Simulation summary

Within DFT-r2SCAN, SrCaMgAsP [Cmc21, orthorhombic] is found to have an E_f of -1.29 eV/atom.
Within DFT-PBEsol, AgTlSnF6 [P312, trigonal] is found to have an E_f of -2.01 eV/atom.
Within SOGGA, V2TiMoSi4 [Pmm2] is found to have an E_f of -0.49 eV/atom.
Within DFT-PBEsol, ordered CsYMg0.5Cd0.5Se3 [Amm2, orthorhombic] is found to have an E_f of -1.48 eV/atom.
Within DFT-HSE06, CuSnSbTe [R3m, rhombohedral] is found to have an E_f of -0.15 eV/atom.
stannite Cu2CdGeS4 was studied in DFT-r2SCAN, where its E_f equals -0.53 eV/atom.
Within DFT (LDA), CaInAlS4 [Cmcm, orthorhombic] (remark: doubtful: it includes the strain energy of another functional's geometry) is found to have an E_f of -1.28 eV/atom.
Within DFT-r2SCAN, Na2NiO2 [R-3m, rhombohedral] is found to have an E_f of -1.12 eV/atom.
TaGeSi [F222, orthorhombic] was studied in DFT-r2SCAN, where its E_f equals -0.26 eV/atom.
Within r2SCAN+D4, ordered Ga0.2Al0.8N [Imm2, orthorhombic] is found to have an E_f of -1.47 eV/atom.
Within vdW-DF-cx, Sr2AuCu [R3m, rhombohedral] is found to have an E_f of -0.30 eV/atom.
Within DFT-HSE06, CsInS2 [R-3m] (remark: doubtful: it includes the strain energy of another functional's geometry) is found to have an E_f of -0.93 eV/atom.
AgMg2AlS4 [I-42m, tetragonal] was studied in PET-MAD-S 1.6 (machine-learned potential), where its E_f equals -1.31 eV/atom.
Within DFT (LDA), CdHg2In3Sb3O3 [Cm] (remark: doubtful: it includes the strain energy of another functional's geometry) is found to have an E_f of -0.37 eV/atom.
Within SCAN+rVV10, Mg2Cd2SeS3 [P1] is found to have an E_f of -1.13 eV/atom.
TiRuAl6 [P4/mmm] was studied in DFT-HSE06, where its E_f equals -0.43 eV/atom.